Crystal	System	Method	Remark	Result
4H-SiC	pair made of an arsenic atom occupying a silicon lattice site and a phosphorus atom occupying a silicon lattice site (As_{Si}–P_{Si}), global-minimum configuration found for each charge state	DFT-r2SCAN	not checked against measurements	lowest principal value of the force dipole tensor at defect charge q = 0 (positive when it dilates the crystal) 3.2 eV; intermediate principal elastic dipole component, charge 0 (sign convention: positive = expansive) 4.3 eV; maximum eigenvalue of the elastic dipole tensor Pij for q = 0 (positive = expansive) 16.9 eV
GaN	pair made of a calcium atom occupying a gallium lattice site and an iron atom occupying a gallium lattice site (Ca_{Ga}–Fe_{Ga}), global-minimum configuration found for each charge state	HSEsol	not checked against measurements	lowest diagonal component of the elastic dipole tensor in its principal axes, for charge state +1 and a Fermi level at the valence band edge (positive if it swells the crystal) 8.4 eV; middle eigenvalue of the elastic dipole tensor, charge state +1, EF at the valence band maximum (positive for lattice expansion) 16.2 eV; largest principal value of the elastic dipole tensor in charge state +1 with the Fermi level at the VBM (positive for lattice expansion) 17.5 eV